GGA-PBEsol run on (In, Gd)-codoped w-AlN with In on 16.7% and Gd on 16.7% of cation sites, cell and ions relaxed to zero stress, single Al32In8Gd8N48 SQS cell (remark: the same calculation in r2SCAN+rVV10 missed its lab check) finished: optical dielectric constant normal to the c-axis = 5.72, ε∞,∥ = 5.90
transition-state theory on r2SCAN+rVV10 run on Cu2O(100) with 5.6 bridging OH per 100 Å² (model for the native oxide on copper), reaction C6H6N* + H2 → aniline + H* at a full inhibitor layer of aniline (bound by aniline + OH* → C6H6N* + H2O; 4.2 per nm²), surface cell area 1.43 nm², p = 10 Pa (remark: this method missed its lab check on layers' densities and losses; a higher saddle may lie on the way; a lower path may exist) finished: log10 of the net turnover frequency in s⁻¹ at 150 °C, neglecting competing reactions = -15.5, log10 of the net turnover frequency in s⁻¹ at 250 °C, neglecting competing reactions = -11.9, log10 of the net turnover frequency in s⁻¹ at 350 °C, neglecting competing reactions = -9.4, log10 of the net turnover frequency in s⁻¹ at 450 °C, neglecting competing reactions = -7.7
transition-state theory on optB88-vdW//r2SCAN+rVV10 run on amorphous SiO2 with 4.1 OH per nm², carrying the product of Ru(chd)(CO)3 → Ru(chd)(CO)2* + CO, reaction Ru(chd)(CO)2* + H2 → Ru(chd)(CO)(H2)* + CO (with the co-reactant's H-H bond parted), 1.45 nm² cell, gas at 10 Pa (remark: not checked against measurements; a higher saddle may lie on the way; one patch of a glass that a learned potential made; the precursor's own reaction is doubtful; the slab has a lower form) finished: log10 of the net turnover frequency in s⁻¹ at 150 °C, neglecting competing reactions = -13.4, log10 of the net turnover frequency in s⁻¹ at 250 °C, neglecting competing reactions = -10.2, log10 of the net turnover frequency in s⁻¹ at 350 °C, neglecting competing reactions = -8.1, log10 of the net turnover frequency in s⁻¹ at 450 °C, neglecting competing reactions = -6.5
HSE06 on r2SCAN+rVV10 geometries run on wurtzite Al0.67Sc0.33N with La on 8.33% of the cation sites, (0001) film at -1% biaxial strain, one quasi-random Al28Sc16La4N48 cell, uniform polarization reversal through the layered hexagonal structure (remark: not checked against measurements) finished: ferroelectric switching energy barrier = 367.2 meV per formula unit